First-principles data

crystal, symmetry, system, method, "coherence (tunnelling) conductivity normalised to total κ_L at 300 K (BTE, MLIP force constants) [%]", "4-phonon scattering normalised by total scattering for heat-transporting modes at 300 K (phonon Boltzmann equation, MLFF) [%]", "Λ_50 at 300 K (phonon BTE, MLIP) [nm]", BTE-calculated a-axis lattice thermal conductivity κ_L at T = 300 K using a machine learning potential (MLP) [W/m-K], "κ_ph,b (300 K, MLIP + BTE) [W/m-K]", "lattice thermal conductivity along the c axis at 300 K (BTE, MLIP) [W/m-K]", expt.
NaCuO2 (sodium cuprate(III)), Cmcm, temperature: 300, "Boltzmann equation in PET-MAD, on a structure that the potential relaxed and DFT didn't", 4.32, 15.3, 10.3, 4.09, 4.58, 18.37, -
FePtSb2Te2, P21, temperature: 300, "Boltzmann equation in PET-MAD, on a structure that the potential relaxed and DFT didn't", 1.00, 3.0, 85.4, 10.14, 10.49, 10.57, -
Ga2Se3, C2/m, temperature: 300, "Boltzmann equation in PET-MAD, on a structure that the potential relaxed and DFT didn't", 2.48, 9.9, 38.8, 3.47, 3.34, 0.53, "Ga2Se3 (defect zinc blende, F-43m): thermal conductivity 0.51 W/(m K) (lattice part); Ga2Se3 (phase not stated): thermal conductivity 0.5 W/(m K) (298 K)"
BaGa(BO3)F2, P63/m, temperature: 300, "Boltzmann equation in PET-MAD, on a structure that the potential relaxed and DFT didn't", 8.00, 10.0, 17.3, 2.42, 2.42, 2.53, -
HfO2, Pbcn, "temperature: 300, grain: 20", "Boltzmann equation in PET-MAD, on a structure that the potential relaxed and DFT didn't", 5.00, 4.0, 51.9, 10.80, 11.06, 10.02, "HfO2 (monoclinic, P21/c): thermal conductivity 1.14 W/(m K); HfO2 (phase not stated): thermal conductivity 1.73 W/(m K) (ceramic, density 9.0 g/cm3)"
BiSc3Mo2O12, P2/c, temperature: 300, "Boltzmann equation in PET-MAD, on a structure that the potential relaxed and DFT didn't", 45.39, 8.5, 2.4, 1.70, 1.37, 2.00, -
Cs3GaS3, C2/m, temperature: 300, "Boltzmann equation in PET-MAD, on a structure that the potential relaxed and DFT didn't", 22.78, 9.9, 14.6, 0.62, 0.42, 0.56, -
Ba2HgTe3, Pnma, temperature: 300, "Boltzmann equation in PET-MAD, on a structure that the potential relaxed and DFT didn't", 23.07, 10.6, 12.0, 0.55, 0.69, 0.43, -